trigonal MgCd3STe3 in #156 / TASK / hole effective mass (harmonic mean over directions) 0.386 m_e